Calculated properties

Task: estimate the GGA-PBEsol result for HfSi2N4 (P21/m) (remark: doubtful).
Answer: average electron effective mass 0.95 m₀

Task: estimate the r²SCAN result for cubic perovskite CsCdF3 (Pm-3m) (+1% biaxial strain in the (111) plane).
Answer: average electron effective mass 0.42 m₀

Task: estimate the GGA-PBE result for NaAgPdH4 (P4/nmm).
Answer: average electron effective mass 0.35 m₀

Task: estimate the GGA-PBEsol result for baddeleyite-type HfO2 (-1.5% biaxial strain in the (100) plane, other dimensions held).
Answer: average electron effective mass 1.35 m₀

Q: What does GGA-PBE give for Li4ZrS3O (Cmc2_1) (-0.8% uniaxial strain along [100])?
A: The average electron effective mass is 1.80 m₀.

Q: What does DFT-LDA give for elpasolite Cs2KInF6 (Fm-3m) (+4.5% shear strain between [110] and [001])?
A: The average electron effective mass is 0.67 m₀.

Task: estimate the AM05 result for ordered Hf0.75Zr0.25O2 (P-4m2) (+0.8% biaxial strain in the (100) plane).
Answer: average electron effective mass 0.96 m₀

Q: What does PBEsol+D3 give for a sheet of GaTe?
A: The average electron effective mass is 0.27 m₀.